crystal  space group  method  result
Zr5Ru6Ga  Immm  r²SCAN  unscreened Drude plasma frequency ħω_p 3.65 eV; minimum unscreened plasma energy over polarizations 3.41 eV; lowest plasmon energy 13.31 eV; solar-weighted absorptance of an optically thick sample 47 %; VLT (10 nm film) 20 %; width of the hyperbolic region 0.00 eV
Zr2Co2Al  P4/mbm  r²SCAN  unscreened Drude plasma frequency ħω_p 2.76 eV; minimum unscreened plasma energy over polarizations 2.52 eV; lowest plasmon energy 16.38 eV; solar-weighted absorptance of an optically thick sample 41 %; VLT (10 nm film) 18 %; width of the hyperbolic region 0.00 eV
cubic SrMgPt4  F-43m  r²SCAN  unscreened Drude plasma frequency ħω_p 4.75 eV; lowest plasmon energy 22.94 eV; negative of the ratio of the real to the imaginary part of the permittivity at 633 nm 0.40; solar-weighted absorptance of an optically thick sample 36 %; VLT (10 nm film) 27 %; interband ε_2 averaged over 800–2500 nm 36
rhombohedral Au6Zn8In  R-3  r²SCAN  unscreened Drude plasma frequency ħω_p 6.36 eV; minimum unscreened plasma energy over polarizations 6.14 eV; lowest plasmon energy 10.67 eV; negative of the ratio of the real to the imaginary part of the permittivity at 633 nm 0.65; solar-weighted absorptance of an optically thick sample 29 %; VLT (10 nm film) 25 %
CaLaAg2  P4/mmm  r²SCAN  unscreened Drude plasma frequency ħω_p 4.91 eV; minimum unscreened plasma energy over polarizations 4.77 eV; lowest plasmon energy 10.33 eV; negative of the ratio of the real to the imaginary part of the permittivity at 633 nm 0.28; solar-weighted absorptance of an optically thick sample 38 %; VLT (10 nm film) 42 %
hexagonal Gd2PdSi3  P6/mmm  r²SCAN  unscreened Drude plasma frequency ħω_p 3.10 eV; minimum unscreened plasma energy over polarizations 3.04 eV; lowest plasmon energy 15.39 eV; solar-weighted absorptance of an optically thick sample 51 %; VLT (10 nm film) 24 %; width of the hyperbolic region 0.00 eV
monoclinic PdAu2Bi2Sb2  C2/m  r2SCAN+rVV10  unscreened Drude plasma frequency ħω_p 5.40 eV; minimum unscreened plasma energy over polarizations 4.90 eV; lowest plasmon energy 14.40 eV; negative of the ratio of the real to the imaginary part of the permittivity at 633 nm 0.43; solar-weighted absorptance of an optically thick sample 31 %; VLT (10 nm film) 19 %
orthorhombic Pd5Cu3  Fmmm  r²SCAN  unscreened Drude plasma frequency ħω_p 4.99 eV; minimum unscreened plasma energy over polarizations 4.17 eV; negative of the ratio of the real to the imaginary part of the permittivity at 633 nm 0.66; solar-weighted absorptance of an optically thick sample 30 %; VLT (10 nm film) 26 %; width of the hyperbolic region 0.00 eV
rhombohedral Ac2Rh  R-3m  r2SCAN+rVV10  unscreened Drude plasma frequency ħω_p 3.64 eV; minimum unscreened plasma energy over polarizations 3.26 eV; lowest plasmon energy 10.95 eV; negative of the ratio of the real to the imaginary part of the permittivity at 633 nm 0.04; solar-weighted absorptance of an optically thick sample 46 %; VLT (10 nm film) 29 %
tetragonal La4ScMg  P4/mmm  r²SCAN  unscreened Drude plasma frequency ħω_p 3.30 eV; minimum unscreened plasma energy over polarizations 2.51 eV; lowest plasmon energy 10.43 eV; negative of the ratio of the real to the imaginary part of the permittivity at 633 nm 0.48; solar-weighted absorptance of an optically thick sample 33 %; VLT (10 nm film) 22 %
tetragonal Ru2AuGa3  P4/mmm  r²SCAN  unscreened Drude plasma frequency ħω_p 5.15 eV; minimum unscreened plasma energy over polarizations 4.03 eV; lowest plasmon energy 18.89 eV; solar-weighted absorptance of an optically thick sample 45 %; VLT (10 nm film) 28 %; width of the hyperbolic region 0.00 eV
EuPt2H6  P4/mmm  r²SCAN  unscreened Drude plasma frequency ħω_p 5.53 eV; minimum unscreened plasma energy over polarizations 5.10 eV; lowest plasmon energy 3.06 eV; transparency window width above the plasmon energy 0.00 eV; negative of the ratio of the real to the imaginary part of the permittivity at 633 nm 3.1; solar-weighted absorptance of an optically thick sample 20 %